Compound	Functional	Remark	Neutral formation energy from bcc V and bcc Mo [eV]
vanadium on Mo's site in free-standing monolayer 2H-MoS2	rev-vdW-DF2	not checked against measurements	0.31